First-principles data

According to rVV10, Fe substituting for Mo in TiMo2TaS8 [P-6m2] (1 in 6) has a mean density of states in a window of roughly ±0.4 eV centred on E<sub>F</sub> of 0.442 states/eV per atom, a near-E<sub>F</sub> spin polarization of 17.48 % and a maximum local spin moment of 1.188 μ_B.